| formula | space group | case | method | remark | result |
|---|---|---|---|---|---|
| O interstitial near the interfaces of a HfO2/SiO2/Si(001) gate stack | - | depth 0.8 Å in Si at interface 1 (top (001) Si face against SiO2), bonded to 2 Si in charge state 0 and to 2 Si in charge state -2 | HSE06 | one site in one model; one charge is only metastable; the defect moves or rebonds away from this site; not converged with the cell's size; its depth differs with its charge; this method missed its lab check; includes rebonding | ΔQ (0/-1) 20.5 amu^½ Å |
| α-quartz SiO2 | P3221 | P on Si's site next to a vacancy of Si, net spin 2 μB at charge +1 and 1 μB at charge 0 | DD-r2SCAN | - | ΔQ (+1/0) 8.49 amu^½ Å; peak atomic displacement for the +1/0 charge-state pair 1.21 Å |
| 4H-SiC | P6_3mc | complex formed by Mg on the Si site and a Si monovacancy, at the h site of Si and the k site of Si, spin moment 2 μB in charge state -2 and 3 μB in charge state -3 | r2SCAN | the same atoms are lower as another defect; the spin is unsure; may be a broken-symmetry spin state; the pair isn't bound at some charges | ΔQ (-2/-3) 0.61 amu^½ Å; peak atomic displacement for the -2/-3 charge-state pair 0.05 Å |
| beta-Ga2O3 | - | Os on the Ga site, 6-fold O-coordinated Ga site, mean distance 2.00 Å, total magnetic moment 2 μB for q = +1 and 1 μB for q = 0 | DD-r2SCAN | - | ΔQ (+1/0) 1.27 amu^½ Å; peak atomic displacement for the +1/0 charge-state pair 0.10 Å |
| zincblende InP | F-43m | Bi on the In site, total spin moment of 0 μB in the +2 charge state and 1 μB in the +1 charge state | HISS | - | ΔQ (+2/+1) 1.66 amu^½ Å; peak atomic displacement for the +2/+1 charge-state pair 0.09 Å |
| α-quartz GeO2 | P3_121 | O monovacancy, spin magnetic moments of 1 and 0 μB in charge states +1 and 0, respectively, metastable in charge state +1 | HSE06 | one charge is never the lowest (negative U) | ΔQ (+1/0) 4.39 amu^½ Å; peak atomic displacement for the +1/0 charge-state pair 0.32 Å |
| β-Si3N4 | - | complex formed by Mg on the Si site and Si on the N site, at the N site with 3 Si neighbors (average distance 1.73 Å), spin moment 1 μB in the 0 charge state and 0 μB in the -1 charge state, with the 0 charge state in a metastable structure | DD-r2SCAN | it has rearranged away from the named sites | ΔQ (0/-1) 2.84 amu^½ Å; peak atomic displacement for the 0/-1 charge-state pair 0.46 Å |
| CaF2 | Fm-3m | La on Ca's site, net spin 0 μB at charge -1 and 1 μB at charge -2 | HSE06 | - | ΔQ (-1/-2) 1.82 amu^½ Å; peak atomic displacement for the -1/-2 charge-state pair 0.12 Å |
| Si-I | - | complex formed by B on a lattice site and Pt on a lattice site, total spin moment of 1 μB in the 0 charge state and 0 μB in the -1 charge state | HSE06 | - | ΔQ (0/-1) 1.19 amu^½ Å; peak atomic displacement for the 0/-1 charge-state pair 0.07 Å |
| zincblende GaP | - | Pd on the Ga site, total spin moment of 2 μB in the -1 charge state and 1 μB in the -2 charge state | HISS | the spin is unsure | ΔQ (-1/-2) 2.23 amu^½ Å; peak atomic displacement for the -1/-2 charge-state pair 0.10 Å |
| wurtzite GaN | P63mc | Ge on Ga's site next to a vacancy of Ga, net spin 1 μB at charge -1 and 0 μB at charge -2 | HISS | - | ΔQ (-1/-2) 1.66 amu^½ Å; peak atomic displacement for the -1/-2 charge-state pair 0.10 Å |
| monoclinic HfO2 | P21/c | C on O's site next to Si on Hf's site, on the O site with 4 Hf neighbours at a mean 2.20 Å, net spin 0 μB at charge +2 and 1 μB at charge +1, in a metastable form at charge +2 | HSE06 | it has rearranged away from the named sites; one charge is never the lowest (negative U) | ΔQ (+2/+1) 2.85 amu^½ Å; peak atomic displacement for the +2/+1 charge-state pair 0.15 Å |
| hexagonal La2O3 | P-3m1 | Bi on La's site, net spin 1 μB at charge +1 and 0 μB at charge 0 | DD-r2SCAN | one charge is never the lowest (negative U) | ΔQ (+1/0) 2.26 amu^½ Å; peak atomic displacement for the +1/0 charge-state pair 0.13 Å |
| wurtzite AlN | P6_3mc | Ag on the Al site, total spin moment of 2 μB in the 0 charge state and 1 μB in the -1 charge state | HISS | - | ΔQ (0/-1) 1.05 amu^½ Å; peak atomic displacement for the 0/-1 charge-state pair 0.06 Å |
| InGaZnO4 | P2/m | complex formed by Sn on the Ga site and an In monovacancy, cations ordered, In site, first shell of 6 O with mean distance 2.19 Å, m_tot = 1 μB at q = -1 and 0 μB at q = -2 | HISS | the same atoms are lower as another defect | ΔQ (-1/-2) 3.13 amu^½ Å; peak atomic displacement for the -1/-2 charge-state pair 0.20 Å |
| HfSiO4 | I4_1/amd | Sb on the Hf site, total spin moment of 0 μB in the -3 charge state and 1 μB in the -4 charge state | DD-r2SCAN | one charge is never the lowest (negative U) | ΔQ (-3/-4) 3.90 amu^½ Å; peak atomic displacement for the -3/-4 charge-state pair 0.28 Å |